DFT results

- InGaZnO₄ [P2/m, #10], S at the O position, Ga and Zn ordered in rows, charge 0, on the O site with 1 Ga at 1.94 Å and 3 In at 2.21 to 2.23 Å, atom: In with 5 O at 2.13 to 2.26 Å and 1 S at 2.46 Å, 2.5 Å from the defect: r2SCAN meta-GGA Bader charge of In (ground state) 1.86 e, change in the Bader charge of In (from the perfect crystal) -0.08 e
- InP, H interstitial, charge +1, atom: In with 1 H at 2.14 Å and 3 P at 2.50 Å, 2.1 Å from the defect: r2SCAN meta-GGA Bader charge of In (ground state) 0.80 e, change in the Bader charge of In (from the perfect crystal) -0.02 e
- bixbyite In₂O₃ [Ia3̄, #206], As at the O position, charge +1, atom: In with 4 O at 2.08 to 2.18 Å and 1 As at 2.40 Å, 2.4 Å from the defect: r2SCAN meta-GGA Bader charge of In (ground state) 1.62 e, change in the Bader charge of In (from the perfect crystal) -0.31 e
- one In atom on free-standing monolayer h-BN with a four-atom hole (one N and its three neighbours) whose 6 rim atoms each carry one H, where it lands: r2SCAN+rVV10 Bader charge of In 0.10 e, Hirshfeld moment of In 0.72 μB, net spin moment 1 μB, shortest In-H distance 2.65 Å, shortest In-N distance 3.19 Å, shortest In-B distance 3.32 Å
- single In atom on freestanding 1H-MoSe₂ monolayer with one Se vacancy in the top Se layer, where it lands from above: r2SCAN+rVV10 Bader charge of In 0.46 e, Hirshfeld moment of In 0.03 μB, net spin moment 1 μB, shortest In-Mo distance 3.34 Å